Cu2Mg(PO4)2 [P1], at 600 K by r2SCAN meta-GGA => phonon frequency at which cumulative κ_lat reaches 50% of the total 62 1/cm, phonon frequency at which cumulative κ_lat reaches 90% of the total 202 1/cm
Ni₂SeS [Cmm2] by r2SCAN meta-GGA => u_rms(Ni) along a at 298 K 0.105 angstrom, root mean square displacement (RMSD) of Ni along the crystallographic b axis at 298 K 0.112 angstrom, square root of the c-axis mean-square displacement (MSD) of Ni at 298 K 0.110 angstrom, u_rms(Se) along a at 298 K 0.101 angstrom, root mean square displacement (RMSD) of Se along the crystallographic b axis at 298 K 0.112 angstrom, square root of the c-axis mean-square displacement (MSD) of Se at 298 K 0.110 angstrom
wurtzite CdS by r2SCAN and r2SCAN+rVV10 => electronic dielectric constant 5.39, ionic dielectric constant 3.33, real part of the refractive index 2.32, optical anisotropy Δn 0.014, reflectivity below the band gap 0.158, electronic dipole polarizability 7.10 Å³ per formula unit; vs measured: electronic permittivity = 5.24, refractive index = 2.48 (hexagonal, 6mm, at 630 nm, uniaxial), size of the birefringence = 0.023 (hexagonal, at 589 nm)
CsLuS₂ (cesium lutetium sulfide) [P6₃/mmc] by r2SCAN+rVV10 (remark: without LO-TO splitting) => top zone-centre optical mode 294 1/cm
Al₄Sb₃As [P4̄3m], Sb 3d XPS peak, reference: antimony, in space group 166 by r2SCAN meta-GGA => core-level-to-VBM binding energy difference 527.25 eV, core-level binding energy shift -0.95 eV, initial-state core-level shift -1.53 eV, final-state contribution to the CLS 0.58 eV
ScAu₃ intermetallic [Pmmn] by r2SCAN meta-GGA => median phonon energy weighted by contribution to the resistivity at 77 K 8.1 meV
AgMgZn₂Se₄ (silver magnesium zinc selenide) [I4̄2m], for T = 300 K by r2SCAN+rVV10 => cubic anharmonic force as a percentage of the harmonic force at classical thermal displacements 26, percent of heat-carrying phonon scattering due to four-phonon processes 22, tunnelling contribution as a percentage of thermal conductivity 6
Ra₂PbO₄ (radium lead oxide) [I4/mmm], for T = 300 K by r2SCAN meta-GGA => lattice contribution to the thermal conductivity 2.7 W m⁻¹ K⁻¹, lattice thermal conductivity κ_pure of isotopically pure material 2.7 W m⁻¹ K⁻¹, lattice thermal conductivity at a crystallite size of 100 nm 2.0 W m⁻¹ K⁻¹, thermal diffusivity α (lattice only) 1.4 mm²/s, CV 1.97 MJ/(m³ K), heat-capacity-weighted anharmonic phonon linewidth as a percentage of frequency 4.9
BeGeAsP [I2₁2₁2₁] by r2SCAN meta-GGA => largest linear electro-optic coefficient 1.38 pm/V, (n³r)_max 45.8 pm/V, highest n³r normalized by the relative permittivity in the field direction 3.99 pm/V
Ca₃SnSi₂O₉ [P2₁/c] by r2SCAN meta-GGA => heat of formation -3.0 eV atom⁻¹
Si(CN₂)₂ [Pn3̄m], Si 2p3/2 XPS peak by HSE06 hybrid DFT => core-level-to-VBM binding energy difference 100.97 eV
Ag₂TeO₄ [C2/m] by r2SCAN meta-GGA => average phonon frequency 301 1/cm, first-moment Debye temperature 577 K, widest phononic band gap 66 1/cm, vibrational zero-point energy 55.9 meV atom⁻¹, constant-volume specific heat capacity at 298 K 0.347 J g⁻¹ K⁻¹
Sc₃Co₂Si₃ (scandium cobalt silicide) [Cmcm] by r2SCAN meta-GGA (remark: without LO-TO splitting) => top zone-centre optical mode 410 1/cm
MgAuO₂ (magnesium gold oxide) [Cmmm] by r2SCAN meta-GGA => 1D u_rms(Mg) at 0 K 0.053 angstrom, 1D u_rms(Au) at 0 K 0.029 angstrom, 1D u_rms(O) at 0 K 0.054 angstrom
In3GaO6 [R-3], holes by r2SCAN+SOC => thermoelectric power (TEP) at 300 K with doping of 1e+18 per cubic centimetre 767 μV K⁻¹, thermoelectric power (TEP) at 300 K with doping of 1e+19 per cubic centimetre 569 μV K⁻¹, thermoelectric power (TEP) at 300 K with doping of 1e+20 per cubic centimetre 370 μV K⁻¹, thermoelectric power (TEP) at 300 K with doping of 1e+21 per cubic centimetre 168 μV K⁻¹
In₂Se₃ (indium selenide) [Cc], for T = 600 K by r2SCAN+rVV10 => lattice contribution to the thermal conductivity 1.0 W m⁻¹ K⁻¹, lattice thermal conductivity κ_pure of isotopically pure material 1.0 W m⁻¹ K⁻¹, lattice thermal conductivity at a crystallite size of 100 nm 0.82 W m⁻¹ K⁻¹, thermal diffusivity α (lattice only) 0.74 mm²/s, CV 1.41 MJ/(m³ K), heat-capacity-weighted anharmonic phonon linewidth as a percentage of frequency 4.8
SrMgBiF (strontium magnesium bismuth fluoride) [P4/nmm], for T = 600 K by r2SCAN+rVV10 => lattice contribution to the thermal conductivity along a within one grain of size 100 nm 1.3 W m⁻¹ K⁻¹, single-grain lattice thermal conductivity κl (b axis, 100 nm grain) 1.3 W m⁻¹ K⁻¹, lattice thermal conductivity κL of an individual 100 nm crystallite along the c axis 0.76 W m⁻¹ K⁻¹
Ag₂GeTe₂Se [Cmc2₁] by r2SCAN+rVV10 => Ag-projected mean phonon frequency 77 1/cm, Ge-projected mean phonon frequency 173 1/cm, Te-projected mean phonon frequency 107 1/cm, Se-projected mean phonon frequency 137 1/cm
BaLaAgTe₂S [Cmcm], for T = 300 K by r2SCAN+rVV10 => lattice contribution to the thermal conductivity 2.0 W m⁻¹ K⁻¹, lattice thermal conductivity κ_pure of isotopically pure material 2.0 W m⁻¹ K⁻¹, lattice thermal conductivity at a crystallite size of 100 nm 1.4 W m⁻¹ K⁻¹, thermal diffusivity α (lattice only) 1.5 mm²/s, CV 1.31 MJ/(m³ K), heat-capacity-weighted anharmonic phonon linewidth as a percentage of frequency 2.4
Sr2FeRhO6 [R-3] by r2SCAN+U => heat of formation -2.1 eV atom⁻¹
PbS (lead sulfide) [Pnma], for T = 300 K by r2SCAN+rVV10 => median group speed of heat-carrying modes in the direction of best heat conduction 1.3 km/s, median lifetime of heat-carrying phonons along the direction of highest thermal conductivity 6.3 ps
YCu₃S₃ (yttrium copper sulfide) [P3̄1m], holes in the valence band by HSE06+SOC => maximum power factor divided by relaxation time at 300 K with a Seebeck coefficient magnitude of at least 100 μV/K 7.4 ×10¹⁰ W/(m K² s)
Bi2O2S [P-3m1] by r2SCAN meta-GGA (remark: has imaginary modes) => most negative vibrational frequency of the lattice -59 1/cm, ω_max 493 1/cm, highest zone-center longitudinal optical phonon frequency 491 1/cm
CaC₂O₂N₂ [R3c], holes in the valence band by r2SCAN+SOC => (S²σ/τ)_max at T = 300 K 22 ×10¹⁰ W/(m K² s), (S²σ/τ)_max at T = 600 K 20 ×10¹⁰ W/(m K² s), (S²σ/τ)_max at T = 900 K 19 ×10¹⁰ W/(m K² s)